Calculated properties

DFT (r2SCAN) gives the (111) surface of HoRuSi2 (space group P21/m) a specific surface energy of 1.5 J/m².
DFT (r2SCAN) gives the (3 1 0) surface of hafnium zirconium carbide (Hf4ZrC4) (space group I4/m, #87) a specific surface energy of 2.0 J/m².
DFT (r2SCAN) predicts that the (10-2) surface of Ti(CO3)2 (space group P21/c) has a specific surface energy of 0.6 J/m².
DFT (r2SCAN) predicts that the (0 0 1) surface of magnesium mercury cadmium sulfide (Mg2HgCdS4) (space group I-42m, #121) has a specific surface energy of 0.7 J/m².
DFT (r2SCAN) gives intermetallic ZrTiPd(3 1 1) (space group Amm2, #38) a specific surface energy of 1.8 J/m².
r2SCAN+rVV10 predicts that the (2 0 1) surface of thallium aluminum chloride (Tl3AlCl6) (space group Cmc21, #36) has a specific surface energy of 0.2 J/m².
r2SCAN+rVV10 gives the (2 0 1) surface of bismuth rhodium telluride (BiRhTe) (space group P213, #198) a specific surface energy of 1.2 J/m².
DFT (r2SCAN) gives Zr6ON5(1 3 1) (space group C2/m, #12) a specific surface energy of 1.5 J/m².
DFT (r2SCAN) predicts that the (2 1 1) surface of magnesium silicide (MgSi2) (space group P4332, #212) (remark: perhaps lowered by a distortion) has a specific surface energy of 0.4 J/m².
DFT (r2SCAN) gives the (1 0 1) surface of magnesium titanium nitride (Mg4TiN4) (space group P-1, #2) a specific surface energy of 1.7 J/m².
DFT (r2SCAN) predicts that the (0 1 0) surface of lutetium molybdenum oxide (LuMoO4) (space group P-1, #2) has a specific surface energy of 1.0 J/m².
DFT (r2SCAN) predicts that the (11-20) surface of Nb2Mn3Ir (space group P63/mmc) has a specific surface energy of 2.5 J/m².
DFT (r2SCAN) gives intermetallic MnCo5Al4(1 0 5) (space group P4/mmm, #123) a specific surface energy of 2.4 J/m².
DFT (r2SCAN) gives the (2 1 0) surface of strontium tin oxide (Sr6SnO8) (space group Fm-3m, #225) a specific surface energy of 1.0 J/m².
DFT (r2SCAN) gives the (1 1 0) surface of zirconium aluminum nitride (Zr3Al3N) (space group Fd-3m, #227) a specific surface energy of 1.8 J/m².
DFT (r2SCAN) gives AgCuZnGeTe4(1 0 1) (space group I-4, #82) a specific surface energy of 0.3 J/m².